DFT results

[r2SCAN+rVV10] Ba4WN4Cl2 (space group P21/m): energy separation between the two highest valence bands = 0.00 eV
[r2SCAN+rVV10] LiSr2YTe4 (space group P2/m): energy separation between the two highest valence bands = 0.00 eV
[r2SCAN+rVV10] S (space group Cc): energy separation between the two highest valence bands = 0.00 eV
[DFT-r2SCAN] MgHg2F6 (space group P42/mnm): energy separation between the two highest valence bands = 0.00 eV
[r2SCAN+rVV10] Cs2SiSeS2 (space group C2/m): energy separation between the two highest valence bands = 0.00 eV
[DFT-r2SCAN] Ca2AlTaO6 (space group P4mm): energy separation between the two highest valence bands = 0.00 eV
[DFT-r2SCAN] PbBi2F8 (space group C2/m): energy separation between the two highest valence bands = 0.23 eV
[DFT-r2SCAN] Li2Pt(OH)6 (lithium hexahydroxoplatinate(IV)) (space group P21/c): energy separation between the two highest valence bands = 0.00 eV